First-principles data

tetragonal U₂Ni₂Sn [P4/mbm] by MACE-MPA-0 (machine-learned potential) → volume 19 Å3/atom
hexagonal PtSe [P6₃/mmc] by DFT (PBEsol) → volume 18 Å3/atom
monoclinic Cu₄MnTe₂Se₂ [C2] by PET-OMat-S (machine-learned potential) → volume 22 Å3/atom
tetragonal Cs₃NaS₂ [P-4m2] by WC → volume 39 Å3/atom